Simulation summary

| Formula | Case | Method | Remark | Result |
|---|---|---|---|---|
| H interstitial near the amorphous La2O3/amorphous SiO2 interface | a-La2O3 side, 1.6 Å from interface 2, nearest neighbors 1 La and 1 O (q = +1), 4 La (q = -1) | r²SCAN | one site in one model; one charge is only metastable; the H stays a proton, with its electrons on the stack's own atoms; the same calculation in HSE06 missed its lab check | (+1/0) charge transition level above the VBM of amorphous La2O3 3.77 eV |
| the reaction Ir(MeCp)(cod)* + O* → Ir(MeCp)* + cyclo[CH(O)CH2CH2CHCHCH2CH2CH]* on Ir(111) precovered with 5.0 O per nm² | 1.61 nm² cell, cod: 1,5-cyclooctadiene | harmonic transition-state theory on r2SCAN+rVV10//rev-vdW-DF2 | the same calculation in rev-vdW-DF2 missed its lab check on clean surfaces' barriers; DFT didn't follow the whole path; may be too fast, as any rise to the separated fragments isn't counted | log10 of the forward rate constant in s⁻¹ at 200 °C, per site at unit coverages -11.0; log10 of the forward rate constant in s⁻¹ at 300 °C, per site at unit coverages -6.5; log10 of the forward rate constant in s⁻¹ at 400 °C, per site at unit coverages -3.3 |
| amorphous Ga-Zn mixed oxide with a molar Ga-to-Zn ratio of 1:1 | Ga atom (with a share of the trapped electrons; neighbours O at 1.87, 1.93 and 1.97 Å; nearest metal Ga at 2.58 Å; 2.96 Å from the defect) at interstitial H (charge -1; as a hydroxyl; nearest metals Zn at 2.6 Å, Ga at 2.6 Å, Zn at 2.7 Å, Zn at 2.8 Å and Ga at 2.9 Å) | r²SCAN | a learned potential made the glass; metals trap two of the electrons | increase in s-electron count within the atomic sphere relative to the same atom without the defect 0.10 |
| In-Ga-Zn oxide (amorphous, 3:1:2 metal atomic ratio) | H atom (of a hydroxyl; nearest O at 1.015 and 1.53 Å; its O has Ga at 1.86 Å (which has 5 O), In at 2.11 Å (6 O)) at interstitial H (charge +1; as a hydroxyl; nearest metals Ga at 2.3 Å, In at 2.7 Å, In at 2.7 Å, In at 2.9 Å and In at 2.9 Å) | LAK on r2SCAN geometries | such values missed their lab check, which had only other elements; a learned potential made the glass; includes a lasting rearrangement of the glass | ²H NMR quadrupolar coupling parameter C_Q 0.154 MHz; quadrupolar asymmetry 0.14 |